Calculated properties

gaseous SO2F2⁻ (doublet, anion of: sulfuryl fluoride) was studied in ωB97X-D3(BJ), where its zero-point energy equals 0.323 eV, its lowest harmonic wavenumber equals 195 cm-1 and its highest harmonic wavenumber equals 1329 cm-1.